formula	space group	system	theory	remark	result
ordered Mg$_{0.5}$Cd$_{0.25}$Zn$_{0.25}$O	P3m1, #156	ε$_{biax}$ = +1.2% in the (0001) plane	r2SCAN	-	minimum optical phonon frequency ω$_{min}$ at the Γ point (imaginary modes negative) 53.53 cm-1
NbGeW2Si2	Amm2	-	PET-OMAD-S (machine-learned potential)	without LO-TO splitting	ω$_{max}$(Γ) 408 cm-1
Pd$_{2}$AsTe$_{3}$	P$\bar{3}$m1, #164	-	HSE06	-	density of states within about 0.4 eV of the Fermi energy 0.330 states/eV per atom
InGeTe$_{3}$	R$\bar{3}$, #148	-	PET-MAD-S 1.6+D3(BJ) (machine-learned potential)	-	c$_{44}$ 9.43 GPa; VRH Poisson's ratio 0.266